| crystal | symmetry | system | theory | result |
|---|---|---|---|---|
| Y2Rh2Zn intermetallic | C2/c, no. 15 | - | optB88-vdW | density of states within about 0.2 eV of the Fermi energy 0.531 states/eV per atom |
| AgS2 | Pa-3 | (001) surface, 12.2 Å film | hybrid DFT (HSE06) | density of states within about 0.2 eV of the Fermi energy 0.408 states/eV per atom |
| calcite-type titanium borate | - | - | PBEsol+SOC | density of states within about 0.4 eV of the Fermi energy 0.523 states/eV per atom; largest on-site spin moment 0.905 μ_B; largest single-atom μ_orb (magnitude) 0.047 μ_B |
| L12 Ir3Ta | Pm-3m, no. 221 | (311) slab, t_film = 7.0 Å | DFT-PBEsol | workfunction 4.79 eV |